Computed values

Calculations on the band of the O-H stretch of weakly hydrogen-bonded OH bonded to Si (the higher in wavenumber of 2 such; 2 modes per cell) at the reacting site before the step O-H* + Mo(NtBu)2(NMe2)2 → O-Mo(NtBu)2(NMe2)* + HNMe2 on Q³ α-cristobalite SiO₂(101) surface (4.9 SiOH nm⁻²) (A_cell = 1.6 nm²) with rev-vdW-DF2 (remark: not checked against measurements) yield an infrared intensity per cell for polarization perpendicular to the surface of 5.0 km/mol.